DFT results

Ta segregated at the Σ9 (221)[1-10] symmetric tilt grain boundary in fcc Cu, one solute per 0.77 nm² of boundary area by RPBE (remark: the same calculation in r2SCAN missed its lab check) => energy change on moving the solute from a substitutional site in bulk Cu to the most stable segregation site -0.18 eV